Computed values

fully quasi-harmonic phonons in HSE06 (with r2SCAN's k-mesh correction) predicts that the barium titanium niobium oxide Ba7Ti2Nb4O21 in R-3m has a mean linear thermal expansion at 300 K in the full quasi-harmonic approximation by HSE06 of 13.6 10⁻⁶/K.